DFT results

a-InGaZnO4, O atom (neighbours Zn at 1.96 Å (which has 5 O), In at 2.12 Å (4 O), In at 2.16 Å (5 O), In at 2.36 Å (7 O); 3.14 Å from the defect) at an O vacancy holding one H (charge 0; as H on metal; the missing O was bonded to 2 In and 1 Zn; nearest metals In at 2.0 Å, In at 2.0 Å, Zn at 2.2 Å, Ga at 2.9 Å and Ga at 3.0 Å)
functional: HSE06 on r2SCAN geometries
remark: a learned potential made the glass; it may ionize in a larger cell; this form is never the stable one in HSE06
site-projected s spin magnetisation (PAW sphere): 0.009 electrons
p-electron spin moment of the atom within its PAW sphere: 0.059 electrons